Computed values

the gas-phase reaction V(OtBu)4 → V(OtBu)3 + OtBu / PBE0-D3(BJ) (remark: not checked against measurements) / bond dissociation enthalpy at 298 K 341.9 kJ/mol / ΔrS(298 K, 1 bar) 243 J/(mol K)